Calculated properties

Compound & Symmetry & System & Functional & Remark & Electron affinity (EA) [eV] \\
\hline
Pb$_3$CdS$_4$ & R$\bar{3}$m & (11$\bar{2}$0) face, film thickness 10.2 Å & PBE & - & 4.02 \\
Mg$_2$H$_2$O$_3$ & P$\bar{3}$m1 & free-standing 2D crystal, 2 ML & revTPSS & - & 0.77 \\
Ge$_2$NBr & Pmn2$_1$ & free-standing 2D crystal, 1 ML & HSE06@PBE & - & 4.05 \\
PbGeS$_2$ & - & free-standing 2D crystal & LDA & - & 3.18 \\
tetragonal scheelite BiVO$_4$ & - & (001) face, film thickness 11.6 Å & HSE03 & - & 4.78 \\
InGa$_2$P$_2$As & Imm2 & (100) face, film thickness 4.0 Å & HSE06@PBE & - & 3.34 \\
ZrPtS$_2$Se$_2$ & Pm & free-standing 2D crystal, 1 ML & rev-vdW-DF2 & doubtful & 5.42 \\
PbSnTe$_2$ & P4/mmm & (110) face, film thickness 9.6 Å & HSE06 & - & 3.68 \\